At the r²SCAN level, the (110) surface of V2CN [P4/mmm] (6.2 Å film) shows a DOS near E$_{F}$ (about ±0.2 eV) of 0.870 states/eV per atom.